formula; symmetry; system; functional; remark; CBM effective mass [m_0]
ZrTi3O8; C222, #21; +2.4% biaxial strain in the (100) plane, other dimensions held; GFN1-xTB (tight binding); doubtful; 1.42
CdPTe3; C2/m, #12; -; PBEsol+D3(BJ); doubtful: the gap is so narrow that the bands may be inverted; 0.32
La2YAlO6; R-3; -; DFT-LDA; doubtful; 2.52
RbTlBi2O4; C2, #5; +2% uniaxial strain along [100]; DFT (PBE); doubtful: the k-points may have missed a band edge, or a crossing of bands; 0.66
Ga4Al3Sb7; R3m, #160; -; r2SCAN meta-GGA; -; 0.05
GaAlB2N4; P-6m2, #187; at 2 GPa; PBE+D3(BJ); -; 0.65
SnSi3O8; C2, #5; on the lattice of GeSi3O8; DFT (PBE); -; 0.72
rosiaite (PbSb2O6); -; +2.4% biaxial strain in the (10-10) plane, other dimensions held; rev-vdW-DF2; -; 0.38
β-Ge3N4; P63/m, #176; -; LAK; -; 0.26
In2Ga2AlN5; R3m, #160; +3% uniaxial strain along [11-20]; DFT-LDA; -; 0.26
RbBF4; Cmcm, #63; -; DFT (PBE); -; 0.63
Mg4ZnO5; I4/m, #87; -; DFT (PBE); -; 0.32
GaTe; -; nanosheet, +2% uniaxial strain in its plane, at right angles to a shortest lattice vector; PBEsol+D3; -; 0.25
Mg2ScTaO6; Pmm2; -; DFT-LDA; doubtful: it relaxed to a cell whose proportions differ from the given one's by over 8%; 0.41
MgZn4O5; R3m, #160; at 5 GPa; r2SCAN meta-GGA; -; 0.23
Tl4GeSnF12; P-3m1, #164; -; DFT-LDA; -; 0.62
Ba2TiPbO6; Fm-3m; -; PW91; -; 0.37
Na3NbSe4; I-43m, #217; -; r2SCAN meta-GGA; -; 0.96
Pb8S6SeTe; R-3m, #166; -; DFT (PBE); doubtful; 0.15
ZrSiC2; P3m1, #156; -; DFT (PBEsol); doubtful; 0.23
Bi2Te2S; -; sheet, +1.2% uniaxial strain along a shortest lattice vector; PW91; -; 0.10
TiWO5; Pmc21, #26; +2.25% shear strain between [001] and [010]; DFT (PBE); doubtful: the cell may not be fully relaxed; 1.01
Sr2ZrHfO6; P4/mmm; -; revPBE; -; 0.51
CsFeS2; Immm, #71; -; r2SCAN meta-GGA; doubtful; 4.65